First-principles data

HSE gives tetragonal YSc2ZrSb2(100) surface (I4mm) (8.3-Å-thick slab) a density of states within about 0.2 eV of the Fermi energy of 0.721 states/eV per atom.
HISS predicts that hexagonal Hf2ZrNbN4 (P-6m2) has a density of states within about 0.2 eV of the Fermi energy of 0.311 states/eV per atom.
r²SCAN gives a substitutional Hf impurity at the Mn site in hexagonal Mn3Ga (on 1 of 18 sublattice sites) (remark: not the ground state) a length of lattice vector c of 4.321 angstrom, a mean dopant–neighbour distance over the 12 closest atoms of 2.756 angstrom and a lattice volume change on a per-atom basis of -4.765 %.
GGA-PBEsol gives the (11-20) surface of LaFeO3 (R-3c) (10.9 Å film) a mean distance to the closest neighbouring atom of 1.993 angstrom, a slab thickness between the outermost nuclei of 10.05 angstrom and a separation of the closest pair of atoms of 1.852 angstrom.
r²SCAN gives a sheet of Pd2SeS3 (Pc) (2 layers) an ionization energy of 5.17 eV.
GGA-PBEsol predicts that tetragonal VW2Ge3Si3(110) surface (I4mm) (6.8-Å-thick slab) has a vacuum work function of 4.35 eV.
HSE predicts that a substitutional Bi impurity at the Ge site (next to 1 Ge and 3 Si) in orthorhombic GeSi2 (Amm2) (on 1 of 12 sublattice sites) has a calculated largest energy gap near the Fermi level of 0.757 eV and a calculated gap between the highest occupied and lowest unoccupied levels of 0.000 eV.
HSE gives a (100) film of RbMgAgTe2 (about 9 Å thick) a calculated smallest valence-to-conduction band gap at the same k-point of 2.204 eV.
r²SCAN predicts that Cl substituting for S in Zr2S (P-3m1) (1 in 9) (remark: doubtful) has an energy of substitution of 1.89 eV.
r²SCAN predicts that scheelite LuPO4(001) surface (8.2-Å-thick slab) has an ionization energy of 7.61 eV.
GGA-PBEsol gives orthorhombic TeSeO4 (Ima2) a median photon energy of the optical transitions of 6.025 eV.
GGA-PBEsol predicts that half-Heusler ErNiSb(110) surface (6.6-Å-thick slab) has a magnetization M of 0.95 Bohr magnetons per atom.